Calculated properties

compound, space group, system, functional, remark, E_vac − E_VBM [eV]
Ge1 Si1 Sn1, Imma, "(010) facet, d_slab = 6.3 Å, hydrogen termination", DFT (r2SCAN), -, 4.22
Li3 Nb1 O4, I4/mmm, "(100) facet, film thickness 8.2 Å", r²SCAN+D3(BJ), -, 6.35
Hg2 S5 Zn3, Imm2, "(100) facet, film thickness 3.9 Å", r²SCAN+rVV10, -, 6.16
Pd2SeS3, P21, "(100) surface, 11.5 Å film", r²SCAN+rVV10, -, 4.98
Co1 S3 Sb1, C2/m, "isolated sheet, N = 2 layers", DFT (r2SCAN), -, 5.18
Be2 P4 Si1 Sn1, I4̄, "(100) facet, film thickness 10.5 Å", DFT (r2SCAN), -, 5.10
As1 Nb1 O5, P4/n, "(100) facet, film thickness 16.5 Å", HSE12+SOC, -, 9.26
Cl1 Li1, P4₂/mnm, "(110) facet, film thickness 11.6 Å", DFT (r2SCAN), -, 6.17
WMoS4, -, sheet, hybrid DFT (HSE06), -, 6.29
Fr1 Ga1 S2, C2/c, "(001) facet, film thickness 5.4 Å", DFT-PBEsol, -, 4.80
Sn2 Te5, C2/m, "(010) facet, film thickness 8.6 Å", DFT-PBEsol, -, 4.17
marrite (AgPbAsS₃), -, "(001) facet, film thickness 7.3 Å", DFT (r2SCAN), -, 5.30
Ca1 O3 Sr2, P3̄m1, "(101̄0) facet, film thickness 9.2 Å", hybrid DFT (HSE06), -, 3.79
P, -, isolated sheet, hybrid DFT (HSE06), -, 5.46
AuGaBrI3, P1, "sheet, 1 layer", rev-vdW-DF2, doubtful, 6.38
F3 Ni1, R3̄, "(112̄0) facet, film thickness 9.6 Å", HISS, -, 11.17